First-principles data

HSE06 hybrid DFT predicts that the titanium-beryllium pair (TiSi–BeSi) in 4H-silicon carbide (4H polytype, charge 0, spin 1, on the hexagonal site of Si and the quasi-cubic site of Si, about Cs symmetry, nucleus: Ti with 4 C at 1.99 to 2.06 Å, part of the defect, 4.33 Å from the atom with the most spin) (remark: transition-metal guests' couplings missed their lab check; much of the isotropic part may be the PAW potential's error; the orbital term is left out, and may be large) has a principal value of A(⁴⁷Ti) with the smallest magnitude of -1.21 MHz, an intermediate-magnitude principal value of the ⁴⁷Ti hyperfine tensor of -2.10 MHz, a largest-magnitude principal value of the ⁴⁷Ti hyperfine tensor of -7.51 MHz and an a_iso^core(⁴⁷Ti) of 2.55 MHz. HSE06 hybrid DFT gives the gallium-gallium pair (GaTi–GaTi) in rutile (titanium dioxide) (charge -1, spin 1/2, about C2 symmetry, nucleus: Ti with 6 O at 1.82 to 2.16 Å, 2.16 Å from the atom with the most spin) (remark: this charge is never the stable one) a principal value of A(⁴⁷Ti) with the smallest magnitude of 2.26 MHz, an intermediate-magnitude principal value of the ⁴⁷Ti hyperfine tensor of 2.60 MHz, a largest-magnitude principal value of the ⁴⁷Ti hyperfine tensor of 2.86 MHz and an a_iso^core(⁴⁷Ti) of -0.90 MHz. HSE06 hybrid DFT predicts that the hydrogen-titanium pair (H_i–Ti_Hf) in ordered Hf0.5Zr0.5O2 (space group Pc, no. 7) (polar orthorhombic phase, Hf and Zr in alternate (001) planes, charge -2, spin 1/2, about C1 symmetry, nucleus: Ti with 7 O at 2.05 to 2.51 Å, part of the defect and with the most spin) (remark: transition-metal guests' couplings missed their lab check; much of the isotropic part may be the PAW potential's error; the orbital term is left out, and may be large) has a principal value of A(⁴⁷Ti) with the smallest magnitude of 20.4 MHz, an intermediate-magnitude principal value of the ⁴⁷Ti hyperfine tensor of 37.4 MHz, a largest-magnitude principal value of the ⁴⁷Ti hyperfine tensor of 81.2 MHz and an a_iso^core(⁴⁷Ti) of 62.4 MHz.